Simulation summary

Formula  Symmetry  Functional  Volume [Å³/atom]
In2PSb  R3m  MACE-MPA-0 (machine-learned potential)  31.2